Simulation summary

clean Cu(111) surface versus an a-InGaZnO4 surface with 6.9 OH groups per nm², initial uptake of tetrakis(ethylmethylamido)hafnium with no inhibitor, precursor supplied at 10 Pa; transition-state theory on rev-vdW-DF2//r2SCAN+rVV10 (no better than guessing on published processes) (remark: this method missed its lab check on sticking probabilities; first steps on ideal surfaces, not a film's selectivity; one patch of a glass that a learned potential made; the slab has a lower form; this approach missed its lab check on selectivity; uptake on Cu(111) may be too high; uptake on InGaZnO4 may be too high); log10 uptake rate on Cu(111) minus log10 uptake rate on InGaZnO4 at 150 °C: 0.0; log10 uptake rate on Cu(111) minus log10 uptake rate on InGaZnO4 at 250 °C: -0.4; log10 uptake rate on Cu(111) minus log10 uptake rate on InGaZnO4 at 350 °C: -1.5